Calculated properties

1. HgNaPS4 (I-4, #82): r²SCAN+rVV10 electron DOS mass mde 0.48 m_0, effective density of states at the conduction band edge at 300 K 8.3e+18 cm⁻³, energy separation to the next conduction band 1.36 eV, mh* 2.4 m_0, effective hole mass for density of states calculations 4.9 m_0, effective density of states in the valence band at 300 K 2.7e+20 cm⁻³
2. AuPt2W (P4/mmm, #123): DFT-r2SCAN calculated electronic band gap Eg with SOC included 0.00 eV